Task: estimate the DFT-PBEsol result for ZrNb2CN2 in P3m1, No. 156.
Answer: density of states within about 0.2 eV of the Fermi energy 0.422 states/eV per atom, modulus of rigidity (Hill average) 168.2 GPa, Hill Young's modulus E_H 425.6 GPa, second-order elastic constant C11 513.3 GPa, second-order elastic constant C12 168.5 GPa and second-order elastic constant C13 222.0 GPa

Q: What does LDA (VWN) give for B2 RuTi (at 3 GPa)?
A: The density of states within about 0.2 eV of the Fermi energy is 0.275 states/eV per atom and the average Fermi velocity is 6.779 10⁵ m/s.

Task: estimate the DFT-PBEsol result for ZrPd2Si2 in I4/mmm, No. 139 (lattice parameters set to Fe2ZrSi2 values).
Answer: density of states within about 0.2 eV of the Fermi energy 0.421 states/eV per atom

Q: What does rev-vdW-DF2 give for TiTaC2 in R-3m, No. 166?
A: The density of states within about 0.2 eV of the Fermi energy is 0.293 states/eV per atom and the average Fermi velocity is 6.782 10⁵ m/s.

Q: What does PW91 give for hexagonal close-packed Y (at 1 GPa)?
A: The density of states within about 0.2 eV of the Fermi energy is 1.932 states/eV per atom and the average Fermi velocity is 2.585 10⁵ m/s.

Q: What does DFT-r2SCAN give for NiAs-type ScTe in P63/mmc (-1.2% uniaxial strain along [0001])?
A: The density of states within about 0.2 eV of the Fermi energy is 0.695 states/eV per atom, the average Fermi velocity is 3.661 10⁵ m/s, the intraband plasma frequency ω_p (isotropic average) is 3.069 eV, the basal-plane Drude plasma energy ħω_p is 2.462 eV, the Drude ħω_p (c-axis component) is 4.017 eV and the ρ × λ (directional average) is 20.70 10⁻¹⁶ Ω m².

Task: estimate the DFT (LDA) result for RhPtAl2 in P4/mmm.
Answer: density of states within about 0.2 eV of the Fermi energy 0.393 states/eV per atom and average Fermi velocity 5.989 10⁵ m/s

Q: What does DFT-PBE give for C15 V2Ta?
A: The density of states within about 0.2 eV of the Fermi energy is 1.343 states/eV per atom.

Q: What does DFT-PBEsol give for NbRh2Al in P4/mmm?
A: The density of states within about 0.2 eV of the Fermi energy is 0.543 states/eV per atom, the average Fermi velocity is 5.675 10⁵ m/s, the modulus of rigidity (Hill average) is 114.9 GPa, the Hill Young's modulus E_H is 295.7 GPa, the second-order elastic constant C11 is 401.8 GPa and the second-order elastic constant C12 is 122.5 GPa.

Q: What does DFT-PBE give for rock-salt HfC in Fm-3m, No. 225 (at 4 GPa)?
A: The density of states within about 0.2 eV of the Fermi energy is 0.142 states/eV per atom.

Task: estimate the DFT-PBEsol result for Ni2Ti3 in P-3m1, No. 164.
Answer: density of states within about 0.2 eV of the Fermi energy 1.368 states/eV per atom, spin polarization P close to the Fermi level 10.59 %, modulus of rigidity (Hill average) 32.98 GPa, Hill Young's modulus E_H 91.78 GPa, second-order elastic constant C11 188.2 GPa and second-order elastic constant C12 125.6 GPa

Q: What does DFT-PBE give for InLaGe in P63/mmc, No. 194?
A: The density of states within about 0.2 eV of the Fermi energy is 0.357 states/eV per atom.

Task: estimate the DFT-r2SCAN result for MoTa in Cmmm, No. 65 (lattice parameters set to WMo values).
Answer: density of states within about 0.2 eV of the Fermi energy 0.607 states/eV per atom, average Fermi velocity 7.442 10⁵ m/s, intraband plasma frequency ω_p (isotropic average) 8.311 eV and ρ × λ (directional average) 6.502 10⁻¹⁶ Ω m²

Q: What does WC give for hcp Re?
A: The density of states within about 0.2 eV of the Fermi energy is 0.783 states/eV per atom and the average Fermi velocity is 5.188 10⁵ m/s.

Q: What does DFT (LDA) give for Al2IrLi in Fm-3m, No. 225?
A: The density of states within about 0.2 eV of the Fermi energy is 0.382 states/eV per atom and the average Fermi velocity is 7.872 10⁵ m/s.

Q: What does DFT-r2SCAN give for fcc Ca (-4.5% biaxial strain parallel to (001))?
A: The density of states within about 0.2 eV of the Fermi energy is 1.171 states/eV per atom, the average Fermi velocity is 4.302 10⁵ m/s, the intraband plasma frequency ω_p (isotropic average) is 4.498 eV, the basal-plane Drude plasma energy ħω_p is 4.521 eV, the Drude ħω_p (c-axis component) is 4.451 eV and the ρ × λ (directional average) is 12.96 10⁻¹⁶ Ω m².

Q: What does DFT-PBEsol give for AlB2-type NbB2 in P6/mmm, No. 191 (uniaxial strain ε = +1% along [0001])?
A: The density of states within about 0.2 eV of the Fermi energy is 0.339 states/eV per atom, the average Fermi velocity is 8.270 10⁵ m/s, the intraband plasma frequency ω_p (isotropic average) is 8.560 eV, the basal-plane Drude plasma energy ħω_p is 8.512 eV, the Drude ħω_p (c-axis component) is 8.655 eV and the ρ × λ (directional average) is 5.977 10⁻¹⁶ Ω m².

Q: What does DFT-PBE give for LiPt7 in Fm-3m, No. 225?
A: The density of states within about 0.2 eV of the Fermi energy is 1.144 states/eV per atom.

Task: estimate the WC result for AlAgLi2 in F-43m, No. 216 (lattice parameters set to Li2AgIn values).
Answer: density of states within about 0.2 eV of the Fermi energy 0.349 states/eV per atom and average Fermi velocity 9.600 10⁵ m/s

Q: What does DFT-r2SCAN give for TiAl3-type Ga3Nb?
A: The density of states within about 0.2 eV of the Fermi energy is 0.134 states/eV per atom.

Task: estimate the DFT (LDA) result for MgCNi3 in Pm-3m, No. 221.
Answer: density of states within about 0.2 eV of the Fermi energy 0.859 states/eV per atom

Task: estimate the LDA (VWN) result for rock-salt LaSb.
Answer: density of states within about 0.2 eV of the Fermi energy 0.149 states/eV per atom

Q: What does DFT-r2SCAN give for K in Im-3m, No. 229?
A: The density of states within about 0.2 eV of the Fermi energy is 0.682 states/eV per atom and the average Fermi velocity is 8.994 10⁵ m/s.

Task: estimate the revPBE result for gamma-AlTi (+1.5% biaxial strain parallel to (001)).
Answer: density of states within about 0.2 eV of the Fermi energy 0.931 states/eV per atom, average Fermi velocity 3.632 10⁵ m/s, total energy per atom referenced to zero strain 4.140 meV/atom and half-trace of the in-plane stress tensor (compression negative) 2.480 GPa